Simulation summary

In the lab, Pb (Fm-3m) shows a mean surface energy of 0.56 J/m² (generally measured just below melting point). With optB88-vdW, we obtain for the (0001) surface plane of hcp Pb (14.6 Å slab) a surface energy of 0.48 J/m2.
With RPBE, we obtain for the (010) surface plane of BiSeI [No. 62] (8.4 Å slab) (remark: doubtful: it includes the strain energy of another functional's geometry) a surface energy of 0.08 J/m2.
Calculations on the (11-20) surface plane of CrCuS2 [No. 160] (5.3 Å slab) with MACE-MPA-0 (machine-learned potential) yield a surface energy of 0.53 J/m2.
Calculations on the (110) surface of ZrTiSi4 [F222] (6.4 Å film) with MACE-MPA-0 (machine-learned potential) yield a surface energy of 1.93 J/m2.
With r2SCAN, we obtain for the (100) surface plane of WTaN2 [No. 44] (7.2 Å slab) a surface energy of 2.52 J/m2.
With LDA, we obtain for the (110) surface plane of CdMn2Si [No. 123] (5.8 Å slab) (remark: doubtful: it includes the strain energy of another functional's geometry) a surface energy of 1.63 J/m2.
In experiments on Mo (Im-3m), the mean surface energy is 2.6 J/m². With PBEsol, we obtain for the (111) surface plane of body-centered cubic Mo (3.6 Å slab) a surface energy of 3.36 J/m2.
With PBEsol, we obtain for the (110) surface plane of Ag2LiGe [No. 225] (11.4 Å slab) (remark: doubtful: it includes the strain energy of another functional's geometry) a surface energy of 0.83 J/m2.
With r2SCAN, we obtain for the (100) surface plane of SnSiO4 [No. 113] (4.5 Å slab) a surface energy of 0.57 J/m2.
With PET-OMat-S (machine-learned potential), we obtain for the (010) surface plane of C54 TiSi2 (8.2 Å slab) a surface energy of 1.85 J/m2.
With PET-MAD-S 1.6 (machine-learned potential), we obtain for the (110) surface plane of WNbTaC3 [No. 107] (4.4 Å slab) a surface energy of 1.47 J/m2.
With PBE, we obtain for the (010) surface plane of AlRe2Y2Sb [No. 38] (4.2 Å slab) (remark: doubtful: it includes the strain energy of another functional's geometry) a surface energy of 1.49 J/m2.
Calculations on the (110) surface of PtNi4Al5 [P4/mmm] (8.2 Å film) with PET-OMat-S (machine-learned potential) yield a surface energy of 1.43 J/m2.
With LDA, we obtain for the (001) surface plane of NbTi2N3 [No. 139] (6.4 Å slab) a surface energy of 1.81 J/m2.
Calculations on the (11-20) surface plane of CuPt-ordered GaInSb2 (6.8 Å slab) with PET-MAD-S 1.6+D3(BJ) (machine-learned potential) yield a surface energy of 0.62 J/m2.
Calculations on the (11-20) surface plane of AlNbHfC [No. 164] (6.4 Å slab) with PBE yield a surface energy of 2.36 J/m2.
Calculations on the (100) surface plane of TlRbO [No. 129] (10.2 Å slab) with SevenNet-l3i5+D3(BJ) (machine-learned potential) yield a surface energy of 0.22 J/m2.
With PET-OMat-S (machine-learned potential), we obtain for the (001) surface plane of MoCaO4 [No. 88] (5.5 Å slab) a surface energy of 0.35 J/m2.
With r²SCAN+rVV10, we obtain for the (100) surface plane of Zn4MgS5 [No. 82] (8.6 Å slab) (remark: doubtful: it includes the strain energy of another functional's geometry) a surface energy of 1.17 J/m2.
With vdW-DF-C09, we obtain for the (111) surface plane of L12 FeNi3 (4.1 Å slab) (remark: doubtful: it includes the strain energy of another functional's geometry) a surface energy of 2.82 J/m2.
With PBEsol, we obtain for the (11-20) surface plane of NbZrC2 [No. 166] (4.8 Å slab) a surface energy of 3.54 J/m2.
With PET-OMat-S (machine-learned potential), we obtain for the (11-20) surface plane of AlInAsSb [No. 160] (8.7 Å slab) a surface energy of 0.48 J/m2.
Calculations on the (100) surface plane of WGe2 [No. 139] (8.3 Å slab) with r2SCAN yield a surface energy of 2.04 J/m2.
Calculations on the (11-20) surface plane of InAgTe2 [No. 160] (4.7 Å slab) with PBE yield a surface energy of 0.14 J/m2.
Calculations on the (110) surface plane of β-brass (ZnCu) (12.5 Å slab) with LDA (remark: doubtful: it includes the strain energy of another functional's geometry) yield a surface energy of 1.98 J/m2.
Calculations on the (100) surface plane of HfNF [No. 31] (5.0 Å slab) with SevenNet-0 (machine-learned potential) yield a surface energy of 1.68 J/m2.
With LDA, we obtain for the (110) surface of CoRu [P4/mmm] (10.8 Å film) (remark: doubtful: it includes the strain energy of another functional's geometry) a surface energy of 3.40 J/m2.
With MACE-MPA-0 (machine-learned potential), we obtain for the (010) surface plane of TiHfO4 [No. 11] (7.3 Å slab) (remark: doubtful: the cells may differ in a second way, such as a distortion that only some of them made, so their differences needn't come from the stated change) a surface energy of 0.51 J/m2.
With PBE, we obtain for the (11-20) surface plane of AlGaO3 [No. 161] (9.8 Å slab) (remark: doubtful: it includes the strain energy of another functional's geometry) a surface energy of 1.76 J/m2.
With PBE, we obtain for the (001) surface plane of rutile HfO2 [No. 136] (6.4 Å slab) (remark: doubtful: it includes the strain energy of another functional's geometry) a surface energy of 1.71 J/m2.
With PBEsol, we obtain for the (100) surface plane of ThCr2Si2-type Ir2LaSi2 (8.3 Å slab) (remark: doubtful: it includes the strain energy of another functional's geometry) a surface energy of 1.88 J/m2.
With LDA, we obtain for the (001) surface plane of marcasite-type NiSb2 (5.8 Å slab) a surface energy of 1.31 J/m2.